First-principles data

crystal & case & theory & remark & vacuum potential energy step change from the unmodified surface, relative to the deep-slab potential [eV] \\
\hline
AlN(0001), with NH2 on three in four of the top Al atoms and NH3 on the rest, after adsorbing 4.0 HF per nm² & 1.00 nm² cell & r2SCAN+rVV10 & the polar slab has an unscreened field & 0.59 \\